crystal & case & theory & remark & SD of vertical charge transition level from E$_{VBM}$ across defect sites (q: +1 → 0) [eV] \\
\hline
a-Si$_3$N$_4$ & palladium-on-silicon substitution & HSE06 & this method missed its lab check in oxides; a learned potential made the glass; only 2 of 6 sites gave a value & 0.25 \\